Calculated properties

crystal	symmetry	theory	remark	result	lab value
Ba<sub>2</sub>Sr<sub>2</sub>Ta<sub>2</sub>O<sub>9</sub>	P-3m1	HSE06	-	calculated E<sub>g</sub> 5.06 eV	-
KMgP	P4/nmm	LAK	-	V/N 24.6 A^3/atom	-
AgMgO<sub>2</sub>	P4<sub>2</sub>/mmc	r²SCAN	-	V/N 13.3 A^3/atom	-
Si<sub>3</sub>N<sub>4</sub>	P-43m	HSE06	-	calculated lowest direct bandgap 4.30 eV	Si3N4 (c (cubic), Fd-3m): band gap 4.8 eV
NaPrTc2O6	Pmn21	HSE06	4f levels left out	calculated E<sub>g</sub> 2.57 eV	-
TlRhSn2S6	C2/m	r2SCAN+rVV10	-	magnetization M 0.00 μ_B/atom	-
RhNb<sub>3</sub>S<sub>6</sub>	P6<sub>3</sub>22	LDA	-	heat of formation -1.20 eV/atom	-
CoPt<sub>3</sub>O<sub>4</sub>	C2/c	r2SCAN+U	-	ρ<sub>calc</sub> 12.48 g/cm3; decomposition energy (negative if stable) 224 meV atom⁻¹; density of states at the Fermi energy 0.17 per eV per atom	-